DFT results

With DFT (PBEsol), we obtain for Sc4CoRh5Sn4 [Pm, monoclinic] (remark: doubtful: the average over energy may be far from the value at the Fermi level itself, and can even change the other way) a density of states within about 0.4 eV of the Fermi level of 0.480 states/eV per atom.

Calculations on HfZrAg [I4mm, tetragonal] with r2SCAN meta-GGA yield a bulk modulus of 115 GPa.

With MACE-MPA-0 (machine-learned potential), we obtain for Ni4Au2CuAgPb8 [C2/m, monoclinic] a volume of 22.2 Å³ per atom.

With OFR2, we obtain for Y3RhPd2Ga3 [P-62m] a density of states within about 0.2 eV of the Fermi level of 0.707 states/eV per atom.

Calculations on Hf2IrPtCu2Al2 [P-4m2, tetragonal] with PET-OMat-S (machine-learned potential) yield an energy of formation of -0.71 eV per atom.

With PET-MAD-S 1.6 (machine-learned potential), we obtain for PdAs2O6 (palladium metaarsenate) [P-31m, trigonal] (biaxially strained by +0.5% in the (10-10) plane) a volume of 10.6 Å³ per atom.

With DFT-LDA, we obtain for InB4P3N2 [R3m, rhombohedral] a density of states within about 0.2 eV of the Fermi level of 0.128 states/eV per atom.

Calculations on In4AlP4Sb [R3m, rhombohedral] (under uniaxial strain of -1% in the [0001] direction) with DFT (PBEsol) yield an energy relative to the unstrained cell of 0.844 meV/atom and a uniaxial stress, positive in tension of -1.026 GPa.

With DFT (PBEsol), we obtain for fluorite-type PtAl2 [Fm-3m] (+2% uniaxial strain along [111], other dimensions held) a density of states within about 0.2 eV of the Fermi level of 0.398 states/eV per atom, a mean Fermi velocity of 9.854 10⁵ m/s, an energy relative to the unstrained cell of 4.516 meV/atom and a uniaxial stress, positive in tension of 4.070 GPa.

Calculations on Rh6Cu3AlIn2 [C2/m] with r2SCAN meta-GGA yield a volume of 14.1 Å³ per atom.

With HSE06 hybrid DFT, we obtain for Ga2ScAl3N4P2 [Cm, monoclinic] (biaxially strained by -1% in the (001) plane) a volume of 14.1 Å³ per atom.

Calculations on PtAs [P63/mmc, hexagonal] with HISS+SOC yield a calculated band gap of 0.00 eV.

Calculations on VTi2Si3C6 [P3m1, trigonal] (external pressure of 2 GPa) with DFT (PBEsol) yield a calculated band gap of 0.00 eV.

Calculations on CaZnSe2 [I-42d, tetragonal] with r2SCAN meta-GGA yield a lowest optical phonon at the zone centre (negative if imaginary) of 64.94 cm⁻¹.

With HSE06 hybrid DFT, we obtain for KF5 [I41/amd, tetragonal] (remark: doubtful: it includes the strain energy of another functional's geometry) an energy of formation of -0.71 eV per atom.

With rVV10, we obtain for MnGeSe4 [C2/m] (spins alternating (001) planes) a density of 5.546 g/cm³ and a mean distance to the nearest neighbour of 2.518 Å.

With r2SCAN meta-GGA, we obtain for Ag2HgSiSe3Te [Cm, monoclinic] (biaxially strained by +1.5% in the (010) plane) an energy relative to the unstrained cell of 2.695 meV/atom and a mean in-plane stress, positive in tension of 1.077 GPa.

With SCAN+rVV10, we obtain for AgAlFBr3 [P1, triclinic] a mean electron mass of 0.41 electron masses.

With PBEsol+SOC, we obtain for Au3Mg4 [I4/mmm] (+1.2% biaxial strain in the (110) plane) a calculated band gap of 0.00 eV.

With rVV10, we obtain for CO2 [P42/mnm] (at 1.5 GPa) a mean electron mass of 0.74 electron masses.

With rSCAN, we obtain for HfSn3S7Se [R3m] a calculated band gap of 0.93 eV.

With MACE-MPA-0 (machine-learned potential), we obtain for TiNi4Au [F-43m, cubic] (external pressure of 7.5 GPa) a volume of 12.3 Å³ per atom.

With HLE17, we obtain for Hf4Co [Ibam, orthorhombic] a calculated band gap of 0.00 eV.

With DFT (PBEsol), we obtain for SrAsH [R3m, rhombohedral] a hole mass (harmonic mean over directions) of 0.229 m_e and a median energy of the optical transitions of 3.607 eV.